[PBEsol on HSE06 geometries] wurtzite GaN (space group P63mc), P on N's site, charge +1, spin 1/2, about C1 symmetry: summed spin population Σρ(Ga) = 0.07 electrons, summed spin population Σρ(N) = 0.73 electrons, summed spin population Σρ(P) = 0.20 electrons
[DD-PBE0 on HSE06 geometries] indium gallium zinc oxide (InGaZnO4) (space group P2/m, no. 10), pair made of Sn at the In position and a vacant Ga site (Sn_In–Va_Ga), Ga/Zn row ordering, q = -1, S = 1/2, In site (6 × O, mean distance 2.19 Å), ~C1 symmetry: summed spin population Σρ(Ga) = -0.01 electrons, summed spin population Σρ(In) = 0.00 electrons, summed spin population Σρ(O) = 0.99 electrons, summed spin population Σρ(Sn) = 0.00 electrons, summed spin population Σρ(Zn) = 0.01 electrons
[r2SCAN on HSE06 geometries] monoclinic Ga2O3, P at the O position (P_O), charge state +2, total spin 1/2, O site with CN = 3 (avg. O–Ga 1.91 Å), point group ≈ C1 (remark: this charge is never the stable one): summed spin population Σρ(Ga) = 0.08 electrons, summed spin population Σρ(O) = 0.34 electrons, summed spin population Σρ(P) = 0.57 electrons
[DFT-HSE06] zinc-blende GaP (space group F-43m), vacancy of Ga, charge -1, spin 1, about C3v symmetry: summed spin population Σρ(Ga) = 0.17 electrons, summed spin population Σρ(P) = 1.83 electrons
[PBEsol on HSE06 geometries] diamond cubic Si (space group Fd-3m, no. 227), pair made of substitutional Ga and substitutional Ga (Ga_Si–Ga_Si), q = -1, S = 1/2, approximately D3d symmetry: summed spin population Σρ(Ga) = 0.40 electrons, summed spin population Σρ(Si) = 0.61 electrons